Computed values

When 2H-TaS2 is calculated with LDA (remark: doubtful: it includes the strain energy of another functional's geometry), the energy relative to the P-6m2 phase is 3.80 meV/atom.